Simulation summary

According to B3LYP-D4/C-PCM, the aqueous cleavage of the Ga-N bond of [Ga(OH)3-NH2]⁻ (a cluster model of GaN in an alkali) by H3PO4 (3 further explicit waters, etchant at 1 mol/L, a path on which the metal first binds the new group) (remark: this method missed its lab check; the metal has fewer neighbors than in many solids, so may react far more easily than its film; the metal may hold too few waters; ωB97M-V's barriers on metals are below measured ones) has a free energy difference at 25 °C between the two points that fix the ωB97M-V barrier (upper minus lower) of 38.1 kJ mol⁻¹. At the transition-state theory on rev-vdW-DF2//r²SCAN+rVV10 level, the etch step (*C)3Si• + HF(g) → (*C)3SiF + H(g) (the dangling bond taking F from HF) on H-covered 4H-SiC(0001) with one adatom bound to each topmost Si (0.98 nm² surface cell) (remark: r2SCAN+rVV10 missed its lab check on barriers; a lower path may exist; on the hexagonally stacked one of this polytype's two terraces; semilocal DFT tends to lower or remove radicals' barriers) shows a decadic logarithm of the barrier-crossing frequency per vacant site in s⁻¹ from the gas at 1 Torr and 25 °C of -6.3, a decadic logarithm of the barrier-crossing frequency per vacant site in s⁻¹ from the gas at 1 Torr and 250 °C of -2.1, a decadic logarithm of the barrier-crossing frequency per vacant site in s⁻¹ from the gas at 1 Torr and 600 °C of 0.3, a common logarithm of the rate coefficient in s⁻¹ for crossing the barrier from the adsorbed state at 25 °C of -0.8 and a common logarithm of the rate coefficient in s⁻¹ for crossing the barrier from the adsorbed state at 250 °C of 4.7.